Computed values

α-cristobalite SiO2(101) with 4.9 single silanols per nm², band of the O-H stretch of weakly hydrogen-bonded OH bonded to Si (the lower in wavenumber of 2 such; one mode per cell) at the reacting site before the step O-HfCl3* + glycol → O-HfCl2(OCH2CH2OH)* + HCl (earlier: HfCl4 binds at O-H and loses Cl as HCl), 1.6 nm² cell
functional: GGA-PBEsol
remark: such values missed their lab check in r2SCAN+rVV10
vibrational frequency in the harmonic approximation: 3496 cm⁻¹